free-standing Hf0.5Zr0.5O2 slab (parent phase: tetragonal P42/nmc, orientation: (001), cation layers: 6), indices based on a 3.6 × 3.6 × 5.2 Å unit cell, alternating Hf/Zr layers, 2 NH substituted for O per 26 Å² on each side / r²SCAN+rVV10 (remark: not checked against measurements; the bare film is only metastable; it may have no barrier to the lower form; only metastable) / substitution energy relative to the clean slab, per O replaced by NH, with NH3 as reactant and H2O as by-product (negative if exothermic) 1.133 eV
vacuum-separated HfO2 (010) slab containing 6 cation planes and constructed from the non-centrosymmetric orthorhombic structure (space group Pca2_1), P ∥ c, 4 H2O(ads) per face, 26 Å² cell / r²SCAN+rVV10 (remark: this method missed its lab check; the bare film is only metastable) / ΔE_ads per H2O vs. the bare slab (exothermic if negative) -1.388 eV
free-standing ZrO2 slab (parent phase: tetragonal P42/nmc, orientation: (110), cation layers: 6), indexed with a = 3.6 Å, b = 3.6 Å, c = 5.2 Å, 1 × (O → 2 Cl) per 26 Å² surface cell on each side / one-shot HSE06 on r²SCAN+rVV10 orbitals and geometries (remark: not checked against measurements; the bare film is only metastable; it may have no barrier to the lower form; only metastable) / E_sub per substitution of 2 Cl for one O on the pristine slab, using HCl and producing H2O (negative when energetically favoured) -1.233 eV / ionisation energy minus that of the adsorbate-free film (taken from the bulk valence band edge, mean of both sides) 0.91 eV